| Crystal | Space group | Case | Method | Remark | Result | experimental value |
|---|---|---|---|---|---|---|
| (101) δ′-Ti2N surface | I41/amd | 14.9 Å film | HISS | doubtful: it includes the strain energy of another functional's geometry | surface energy per unit area 2.76 J m⁻² | - |
| wolframite-type MgMoO4 | P2/c | substitutional Ga impurity at the Mg site, 1 in 4 | DFT-r2SCAN | - | total magnetic moment per cell 1 μ_B; maximum site-projected spin moment 0.505 μ_B | - |
| CaOCl | - | 2D form | DFT-HSE06 | - | calculated widest band gap in the vicinity of the Fermi level 5.252 eV; calculated HOMO-LUMO energy gap ΔEHL 5.252 eV | - |
| (110) Y4ZnAl3 surface | P4/mmm | 10.0 Å film | DFT-PBEsol | - | surface energy per unit area 1.21 J m⁻² | - |
| Sc3Pd2Zn7 | C2/m | neutral Sc vacancy (15-fold site), 36-atom cell | DFT-r2SCAN | - | density of states N(E) averaged over approximately EF ± 0.4 eV 0.602 states/eV per atom | - |
| ZnSnSb2 | I-42d | Ag substituting for Sn, 1 in 8 | DFT-HSE06 | - | calculated HOMO-LUMO energy gap ΔEHL 0.000 eV; calculated widest band gap in the vicinity of the Fermi level 0.221 eV | undoped ZnSnSb2 (chalcopyrite, I-42d): band gap 0.4 eV (298 K) |
| HfVO4 | C2/m | - | DFT-PBEsol | without LO-TO splitting | highest optical phonon frequency at Γ 871 1/cm | - |
| YSc3In2N6 | P2/m | - | RS-DDH | - | calculated widest band gap in the vicinity of the Fermi level 1.596 eV; calculated HOMO-LUMO energy gap ΔEHL 1.596 eV | - |
| (10-10) In2S3 surface | R-3c | 7.6 Å film | DFT-HSE06 | - | average nearest-neighbor distance 2.467 angstrom; film thickness measured between the outermost atomic centers 7.119 angstrom; closest atom–atom distance 2.411 angstrom | - |
| Ru2Ir3Zn | P4/mmm | substitutional Mn impurity at the Ru site, 25% Mn | optB88-vdW | - | density of states N(E) averaged over approximately EF ± 0.4 eV 0.815 states/eV per atom; spin polarization near EF 8.06 %; total magnetic moment per cell 1.239 μ_B; maximum site-projected spin moment 1.752 μ_B | - |
| Au2InSn2Sb | R3m | neutral Sb vacancy, 24-atom cell | HSE03 | - | density of states N(E) averaged over approximately EF ± 0.4 eV 0.368 states/eV per atom | - |
| SrAg2Zn | R3m | - | DFT-PBEsol | - | density of states N(E) averaged over approximately EF ± 0.2 eV 0.424 states/eV per atom; avg. Fermi velocity vF 7.654 10⁵ m/s; shear modulus (VRH average) 16.68 GPa; Hill Young's modulus EH 44.63 GPa; C11 94.65 GPa; C12 49.92 GPa | - |
| Au2Cu2SnBi | I4mm | - | DFT-PBEsol | - | calculated E_gap 0.00 eV | - |
| Y4IrAg3 | P4/mmm | - | r²SCAN+rVV10 | - | average volume per atom 22.5 Å3/atom | - |
| Co2Pt2NiAl | - | (110) film, about 8 Å thick | DFT-HSE06 | - | net spin moment 0.85 Bohr magnetons per atom | - |
| Zr4GaB | P4/mcc | - | DFT-r2SCAN | - | average volume per atom 18.4 Å3/atom | - |
| Ni3AgAl4 | Im-3m | - | HSE03 | - | density of states N(E) averaged over approximately EF ± 0.4 eV 0.304 states/eV per atom; alloy formation enthalpy from the Pm-3m parent compounds NiAl and AgAl 61.24 meV per atom | - |
| Cs3K3Te2SSe3 | R3 | - | DFT (LDA) | - | average volume per atom 38.1 Å3/atom | - |
| (110) WMn2Al surface | Fm-3m | 8.3 Å film | DFT-r2SCAN | - | density of states N(E) averaged over approximately EF ± 0.2 eV 0.462 states/eV per atom; spin polarization near EF -73.54 %; maximum site-projected spin moment 3.002 μ_B | - |
| ordered In0.5Ga0.5Te | P-3m1 | 2D form, 3 layers | rVV10 | doubtful | conduction band minimum below the vacuum level 4.62 eV | - |
| Cr3N | P6322 | (11-20) surface, 11.5 Å film | DFT-PBEsol | - | WF 3.74 eV | - |
| ordered Sn0.25Si0.25Ge0.5 | Pmc21 | substitutional Sb impurity at the Sn site (site 1 of 2), 1 in 8 | DFT-PBEsol | doubtful | substitution energy 0.46 eV | - |
| Be2SnPbSb4 | I-4 | - | DFT-HSE06 | doubtful: it includes the strain energy of another functional's geometry | alloy formation enthalpy from the I-42d parent compounds BeSnSb2 and BePbSb2 1.061 meV per atom | - |
| (11-20) KBaSb surface | P63/mmc | 8.9 Å film | DFT-r2SCAN | - | ionisation energy 2.85 eV | - |
| Pd5Au4Bi | P4/mmm | - | DFT-HSE06 | doubtful: it includes the strain energy of another functional's geometry | E_f -0.20 eV per atom | - |
| Y2Cu4GaAl3 | P-4m2 | neutral Al-on-Y antisite, 30-atom cell | DFT-r2SCAN | - | density of states N(E) averaged over approximately EF ± 0.4 eV 0.403 states/eV per atom | - |
| (100) ordered In0.6Ga0.4Sb surface | I-4m2 | 9.0 Å film | DFT-HSE06 | - | calculated E_gap 1.05 eV | - |
| Au5Ag4Zn4 | P-1 | neutral Au self-interstitial, 26-atom cell | DFT-PBEsol | doubtful: the cell, or its vacuum, may be too small for this result | density of states N(E) averaged over approximately EF ± 0.4 eV 0.251 states/eV per atom | - |
| TiSn3S2Se6 | - | 2D form | HLE17 | - | conduction band minimum below the vacuum level 7.10 eV | - |
| LiFeHf2O6 | R3 | - | TASK | - | net spin moment 0.50 Bohr magnetons per atom | - |
| (001) Ta6Cr5Mn surface | Immm | 19.4 Å film | DFT-HSE06 | - | density of states N(E) averaged over approximately EF ± 0.2 eV 0.766 states/eV per atom | - |
| (10-10) ScIrGa surface | P-62m | 12.1 Å film | DFT-PBEsol | - | density of states N(E) averaged over approximately EF ± 0.2 eV 0.705 states/eV per atom | - |